crystal	symmetry	system	theory	remark	result
HfTa2AlC4	P1	-	GGA-PBEsol	-	density of states within about 0.4 eV of the Fermi energy 0.183 states/eV per atom; energy relative to the C2/m ordering -4.570 meV/atom
Si2H2Cl4	P21/c	at 2 GPa	SevenNet-0+D3(BJ) (machine-learned potential)	-	V/N 19 Å3/atom
trigonal Au₇Ni₂	P3̄1m, trigonal	-	EAM (force field)	-	C44 30.67 GPa; VRH Poisson's ratio 0.403; polycrystalline P-wave velocity 3.481 km s⁻¹; polycrystalline transverse sound velocity 1.404 km s⁻¹; Debye temperature from elastic constants 188.6 K
Sc2RhCu	Fm-3m	-	vdW-DF3-opt1	-	C44 51.53 GPa; VRH Poisson's ratio 0.342; polycrystalline P-wave velocity 5.317 km s⁻¹; polycrystalline transverse sound velocity 2.603 km s⁻¹; Debye temperature from elastic constants 342.8 K
rhombohedral TaNb₅N₆	R3, rhombohedral	-	PET-OMat-S (machine-learned potential)	-	min. optical phonon freq. at Γ (imag. as negative) -57.01 1/cm
ReCl6	P-31m	-1% biaxial strain in the (0001) plane	PBEsol+SOC	-	density of states within about 0.2 eV of the Fermi energy 0.667 states/eV per atom; maximum site-projected spin moment 0.479 μ_B; maximum absolute m_orb over all atomic sites 0.140 μ_B
tetragonal Nb₂Rh₂GaBi	I4̄2d, tetragonal	-	r²SCAN+rVV10	-	harmonic average of the effective mass of holes over crystal directions 0.539 m_0
monoclinic Cs₂Te₅	C2/m, monoclinic	-	r²SCAN	-	modulus of rigidity (Hill average) 7.35 GPa; modulus of elasticity (Hill average) 18.70 GPa; VRH Poisson's ratio 0.272; polycrystalline P-wave velocity 2.188 km s⁻¹; polycrystalline transverse sound velocity 1.224 km s⁻¹
rhombohedral MgCoNi₃O₈	R3̄m, rhombohedral	+1.5% biaxial strain in the (11-20) plane	HISS	-	V/N 10 Å3/atom
tetragonal MnFe₄Pd₂Ni	P4/mmm, tetragonal	+2.4% uniaxial strain along [100]	MGGAC	-	magnetic moment per atom 2.2 μ_B/atom
hexagonal Al₂CuAgO₄	P6̄m2, hexagonal	-	r²SCAN	doubtful	harmonic average of the effective mass of holes over crystal directions 6.455 m_0
rhombohedral Hf₂V₃Rh	R3̄m, rhombohedral	-	PET-OMAD-S (machine-learned potential)	-	C44 58.21 GPa; VRH Poisson's ratio 0.375; polycrystalline P-wave velocity 4.486 km s⁻¹; polycrystalline transverse sound velocity 2.007 km s⁻¹; Debye temperature from elastic constants 269.0 K
Hf2V3Os	R-3m	-	DFT-LDA	doubtful: it includes the strain energy of another functional's geometry	enthalpy of formation -0.3 eV atom⁻¹
orthorhombic GaSc₂N₃	Cmcm, orthorhombic	Cmcm order with 22% unlike pairs	vdW-DF3-opt1	doubtful: it includes the strain energy of another functional's geometry	energy relative to the Amm2 ordering -24.99 meV/atom
trigonal TaPt₄SSe₉	P3m1, trigonal	-	r²SCAN+rVV10	-	ρ_calc 8.644 g/cc; average nearest-neighbor distance 2.515 Å; cell parameter a 3.668 Å; length of lattice vector c 28.10 Å; mean distance between the tantalum site and the 6 closest atoms 2.580 Å
rhombohedral ordered ScSe₀.₂S₀.₈	R3̄m, rhombohedral	-	WC	-	density of states within about 0.2 eV of the Fermi energy 0.577 states/eV per atom